DFT results

tetragonal HgMgTe2 (I-42d, #122), (101) surface plane; r²SCAN; γ_surf: 0.34 J/m2
tetragonal As16Be8NbSn7 (I-4, #82), (100) surface plane; r²SCAN; γ_surf: 0.83 J/m2
hexagonal Co3GaNb2 (P63/mmc, #194), (11-21) surface plane; r²SCAN; γ_surf: 2.57 J/m2
cubic PtV7 (Im-3m, #229), (110) surface plane; r²SCAN; γ_surf: 2.75 J/m2
monoclinic Ag8AuCd3Ge4Se4Te12 (Cm, #8), (31-1) surface plane; r²SCAN+rVV10; γ_surf: 0.44 J/m2
C3H3O3N7 (P-1), (-111) surface; r²SCAN+rVV10; γ_surf: 0.19 J/m2
monoclinic LiNb7O12 (P21/c, #14), (010) surface plane; r²SCAN; γ_surf: 0.95 J/m2
orthorhombic Mg5NdNi (Cmcm, #63), (021) surface plane, no spin; r²SCAN; γ_surf: 0.97 J/m2
Hf4NiGa (P4/mcc), (201) surface, no spin; GGA-PBEsol; γ_surf: 2.14 J/m2
triclinic Fe9Ga7O24 (P1, #1), (011) surface plane; r²SCAN+U; γ_surf: 1.16 J/m2
ZrNi4Pd (F-43m), (311) surface; r²SCAN; γ_surf: 2.34 J/m2
hexagonal GaNaO4Si (P63, #173), (11-21) surface plane; r²SCAN (remark: perhaps lowered by a distortion); γ_surf: 1.29 J/m2